1. Ir atom dissolved interstitially in amorphous GeO₂, net charge +3, mean of per-cell minimum-energy sites: r2SCAN (remark: this method missed its lab check; a learned potential made the glass) distance from Ir to its nearest neighbor 1.91 Å
2. Ir atom dissolved interstitially in amorphous Zn₂SiO₄, net charge +1, mean of per-cell minimum-energy sites: r2SCAN (remark: this method missed its lab check; a learned potential made the glass) distance from Ir to its nearest neighbor 2.03 Å